Simulation summary

formula & space group & theory & energy relative to the ordered Imma structure [meV per atom] \\
\hline
Mg1 O2 Sn1 & P4/nmm & r²SCAN & -24.79 \\
C1 N1 Nb2 & P4/mmm & SevenNet-0 (machine-learned potential) & 4.413 \\